Calculations on an O vacancy with added H and F near the a-SiO2/a-InGaZnO4 interface (model 2) (d_int = 3.2 Å (in a-InGaZnO4, from interface #1)) with HISS (remark: one site in one model; a nearby site is lower; a lower state of another sort isn't counted; a lower structure may be missing; not checked against measurements) yield a binding energy (positive if bound) relative to a free H atom and a free F atom (charge +2 before and after) of 8.42 eV, a binding energy (positive if bound) relative to a free H atom and a free F atom (Fermi level at the VBM of amorphous InGaZnO4) of 8.42 eV and a binding energy (positive if bound) relative to a free H atom and a free F atom (Fermi level at mid-gap of amorphous InGaZnO4) of 8.42 eV.